{"formula": "rhombohedral H3InO3", "sg": "R-3", "xc": "RPBE", "lattice constant a [Å]": 11.651, "lattice constant c [Å]": 7.055}